Simulation summary

RuCpEt(CO)2 adsorbed on hydroxylated monoclinic HfO2(-111), with 2.3 terminal OH and 2.3 bridging OH per nm², coverage 0.76 per nm², intact | r2SCAN+rVV10 | shortest bond length between an O atom of the adsorbate and an Hf atom of the surface: 2.43 Å | largest change in Ru–C bond distance upon adsorption: -0.028 Å | largest change in C–O bond distance upon adsorption: 0.020 Å